DFT results

formula	space group	method	result
Cu₂O₃	No. 43	r2SCAN	mean atomic volume 10 A^3/atom
GdOPZn	No. 166	r2SCAN+rVV10	net magnetic moment μ 0.0 μB per atom
KLiTe₂Zn	No. 119	r2SCAN	calculated VBM–CBM gap 2.0 eV
Ag₂CdSe₂	No. 164	r2SCAN+rVV10	mean atomic volume 22 A^3/atom
AlScZn	No. 186	r2SCAN	ΔH_f -0.5 eV atom⁻¹
CoMg₆Ni₂	No. 21	PBE	theoretical density 3.46 g cm⁻³; energy above the convex hull of competing phases 16 meV atom⁻¹; atomisation energy per atom 2.72 eV atom⁻¹; D(E_F) 0.51 per eV per atom
Na₂Ni₃O₆	No. 12	r2SCAN+rVV10	net magnetic moment μ 0.0 μB per atom
Sr2FeO3F	P4/nmm	PBE	net magnetic moment μ 0.0 μB per atom
CoCs₃O₆	No. 12	r2SCAN+U	ΔH_f -1.1 eV atom⁻¹
As₄ClCsO₆	No. 191	DD-r2SCANH with spin-orbit coupling	difference between the lowest direct and fundamental band gaps (E_dir − E_g) in DD-r2SCANH 0.19 eV
Co₂Cr₃LuS₈	No. 166	r2SCAN	ΔH_f -1.1 eV atom⁻¹
B₂Lu₄O₉	No. 14	HSE06	calculated VBM–CBM gap 6.3 eV